Calculated properties

formula & space group & case & theory & remark & result \\
\hline
Mn2Fe3Pd3Ni2(110) & P4mm & 7.6 Å thin film & DFT (r2SCAN) & not the ground state & electronic density of states near the Fermi level (within about 0.2 eV) 0.499 states/eV per atom; spin polarisation in the vicinity of the Fermi level -49.53 %; max. atomic spin moment m_s 4.475 μB \\
NbSe2Cl2 & P-1 & sheet, 1 layer & HSE06+D3 & - & avg. NN distance r_NN 2.457 angstrom; thickness between the outermost atoms 4.336 angstrom; unit cell dimension a 6.323 angstrom; lattice parameter b 11.36 angstrom \\
In7P4As2Sb & Imm2 & Cd_In (site 6 of 7), 1 out of 14 & SCAN+rVV10 & doubtful: it includes the strain energy of another functional's geometry & substitution energy 0.9 eV \\
Cd2OSe(110) & I-42d & 5.9 Å thin film & HISS & - & calculated minimum vertical band gap 2.542 eV \\
TiFe4Au & F-43m & neutral Ti_Au, 24-atom supercell, elemental reference states & SevenNet-l3i5 (machine-learned potential) & - & energy of formation -1.8 eV \\
Fr2Se3 & Cc & neutral He_i, 30-atom simulation cell, Se-rich chemical potentials & optPBE-vdW & doubtful: it includes the strain energy of another functional's geometry & energy of formation 0.3 eV \\
SrCa2Zn9 & C2/m & Mg substituting for Zn (site 3 of 3), 1 in 27 & PET-OMat-S (machine-learned potential) & - & substitution energy 0.2 eV \\
Al5As3Sb2 & R3m & neutral Al-on-Sb antisite (site 2 of 2), 40-atom cell & hybrid DFT (HSE06) & - & calculated occupied-unoccupied gap 0.000 eV \\